Ba₃Mg₃AsP₂H₃ (R3, #146) by MACE-MPA-0 (machine-learned potential) -> frequency of the lowest Γ-point optical mode (negative values denote imaginary frequencies) 63.33 1/cm
Os6AlSi (P4/mmm) by HSE06 -> frequency of the lowest Γ-point optical mode (negative values denote imaginary frequencies) -117.8 1/cm
ordered Hg₀.₂₅Mg₀.₇₅Se (P4̄3m, #215) by r2SCAN -> hole conductivity effective mass (directional harmonic mean) 0.430 mₑ
Ni₂Cu₃Al₃ (P6̄2m, #189) by SevenNet-l3i5 (machine-learned potential) -> atomic volume 12.6 Å³ per atom
BaInSnH (P3m1, #156) by vdW-DF-C09 -> electron effective mass 0.05 mₑ
CoCuZnAl (Cmm2, #35) by r2SCAN -> atomic volume 12.1 Å³ per atom
Y₂Se₂S (P1̄, #2) by PBEsol -> static k value 17.3
Mg3ZnSeTe3 (R3m) by r²SCAN+D3(BJ)-ATM -> hole conductivity effective mass (directional harmonic mean) 0.399 mₑ